{"compound": "A15 Mo3Ge", "space_group": "Pm-3n", "method": "r2SCAN", "unscreened plasma frequency [eV]": 5.8, "Fermi velocity vF (rms) [×10⁶ m/s]": 0.64, "density of states at the Fermi level for both spins [per eV per atom]": 0.48, "electron–phonon mass-enhancement parameter λ": 0.47, "transport EPC parameter": 0.45, "λtr-weighted median phonon energy [meV]": 22, "experimental value": "electron–phonon coupling constant = 0.46 (A15, by McMillan's formula, disordered sample, residual resistivity about 45 uohm cm, mu*=0.1)"}
{"compound": "double perovskite Ba2LuIrO6", "method": "PBEsol", "ωp for minority-spin electrons [eV]": 2.0, "Fermi-level DOS of minority-spin electrons [per eV per atom]": 0.31, "EPC constant λ for minority-spin electrons": 0.28, "λtr (minority spin)": 0.31}